Calculated properties

Within r2SCAN+U, Tl2Mn3F8 (space group Cmmm) is found to have a heat of formation of -2.65 eV atom⁻¹.
PrRhSi2 (space group Cmcm) was studied in DFT (r2SCAN), where its heat of formation equals -0.98 eV atom⁻¹.
SrSc4Si5O17 (space group P21/m) was studied in DFT (r2SCAN), where its heat of formation equals -3.41 eV atom⁻¹.
Within r2SCAN+rVV10, Pd4Se (space group P-421c) is found to have a heat of formation of -0.18 eV atom⁻¹.